Simulation summary

Q: What does r2SCAN give for InAl2NAs2 (I-4m2) (+1% biaxial strain in the (001) plane)?
A: The out-of-plane strain normal to (001) is -1.297 %.